Simulation summary

BaSrZrTiO6 (#25), [001] axis strained uniaxially by -1.6%; GGA-PBEsol; volume 13.2 Å³ per atom
scandium gallium aluminum oxide (Sc2GaAlO6) (#8), (100) plane strained biaxially by +2.4%; GGA-PBEsol; volume 11.2 Å³ per atom
Si3GeSn2 (#156); GGA-PBE; volume 25.9 Å³ per atom
potassium lithium tantalum oxide (KLiTa2O6) (#65); SevenNet-l3i5 (machine-learned potential); volume 12.7 Å³ per atom
gallium scandium nitride (Ga2ScN3) (#156); GGA-PBEsol; volume 12.3 Å³ per atom
Ca2MnP2O9 (#15); PBE+U; volume 11.4 Å³ per atom
BaReBi2 (I-4m2); SevenNet-l3i5 (machine-learned potential); volume 31.6 Å³ per atom
barium lead oxide (Ba3Pb2O7) (#139); AM05; volume 17.3 Å³ per atom